Computed values

We ran GW (G0W0 from r2SCAN) on ordered AlP$_{0.6}$Sb$_{0.4}$ (Imm2) and found that its calculated band gap is 1.17 eV. When BaGe$_3$Te$_2$Se$_2$ (Pm) is calculated with GW (G0W0 from r2SCAN), the calculated band gap is 0.50 eV.